{"compound": "Ta4Fe3 (10-13)", "space_group": "P6/mmm, hexagonal", "method": "r2SCAN meta-GGA", "surface energy γ [J m-2]": 2.89}
{"compound": "Mn5Co2", "space_group": "R-3m, rhombohedral", "method": "r2SCAN meta-GGA", "mass per unit volume [g/cm^3]": 7.31, "formation energy with respect to competing phases [meV/atom]": 65, "atomisation energy per atom [eV atom⁻¹]": 3.79, "N(EF) [per eV per atom]": 0.49}
{"compound": "cubic TiO", "method": "r2SCAN meta-GGA", "mass per unit volume [g/cm^3]": 5.36, "atomisation energy per atom [eV atom⁻¹]": 6.27, "N(EF) [per eV per atom]": 0.533, "measured": "density = 4.93 g/cm³ (NaCl structure, about 16% of lattice sites vacant), cohesive energy = 6.42 eV per atom (cubic, atomization enthalpy at 298 K, thermochemical cycle)"}
{"compound": "Mg2RuO4 (001)", "space_group": "P4122, tetragonal", "method": "r2SCAN meta-GGA", "remark": "may be polar", "surface energy γ [J m-2]": 1.49}